{"compound": "unsupported (100) nanosheet comprising 5 cationic layers of orthorhombic Pca21-HfO₂", "system": "polar axis along c, clean surfaces", "method": "r2SCAN+rVV10", "remark": "not checked against measurements", "mean cation–O bond length for 2-coordinate O at the surface [angstrom]": 2.01, "mean QTAIM charge of surface O with 2 nearest-neighbour cations [e]": -1.27, "mean cation–O bond length for 3-coordinate O at the surface [angstrom]": 2.07, "mean QTAIM charge of surface O with 3 nearest-neighbour cations [e]": -1.30, "mean cation–O bond length for 4-coordinate O at the surface [angstrom]": 2.22, "mean QTAIM charge of surface O with 4 nearest-neighbour cations [e]": -1.34}
{"compound": "unsupported (001) nanosheet comprising 6 cationic layers of orthorhombic Pca21-Hf₀.₅Zr₀.₅O₂", "system": "P_s along c, interleaved Hf and Zr atomic layers, each surface carrying 2 H₂O and the positive one donating 1 H⁺ to the negative one, counts per 26 Å² cell", "method": "r2SCAN+rVV10", "remark": "not checked against measurements", "average bond length of 2-fold coordinated O at the positive polar surface [angstrom]": 2.02, "mean net Bader charge of O coordinated to 2 metal atoms at the positive polar face [e]": -1.30, "mean metal–OH distance for OH bonded to 2 metal atoms at the positive polar face [angstrom]": 2.17, "average Bader charge q_B of OH bridging 2 cations on the positively polarised face [e]": -0.68}
{"compound": "a free-standing (100) film of 6 cation layers cut from monoclinic (P21/c) ZrO2", "system": "at +1.5% biaxial strain, bare", "method": "r2SCAN+rVV10", "remark": "not checked against measurements", "mean cation–O bond length for 2-coordinate O at the surface [angstrom]": 1.98, "mean QTAIM charge of surface O with 2 nearest-neighbour cations [e]": -1.21, "mean cation–O bond length for 4-coordinate O at the surface [angstrom]": 2.27, "mean QTAIM charge of surface O with 4 nearest-neighbour cations [e]": -1.39}